Simulation summary

When AuTi (P4/mmm, tetragonal) is calculated with r2SCAN, the hyperbolic bandwidth is 0.00 eV and the average interband ε₂ between 800 and 2500 nm is 23.

We ran r2SCAN on Cu₂Hf₃NiZn₃ (P6̄2m, hexagonal) and found that its N_5d(EF) of Hf in states/(eV·Hf atom) is 1.25, its N_3d(EF) of Ni in states/(eV·Ni atom) is 0.67, its N_3d(EF) of Cu in states/(eV·Cu atom) is 0.16 and its N_3d(EF) of Zn in states/(eV·Zn atom) is 0.017.

We ran r2SCAN on MnPtRuZn (F4̄3m, cubic) and found that its ΔHf is -0.4 eV/atom.

We ran r2SCAN on Ga₃Ge₂RuZr₃ (P6̄2m, hexagonal) and found that its D(EF) is 0.59 per eV per atom.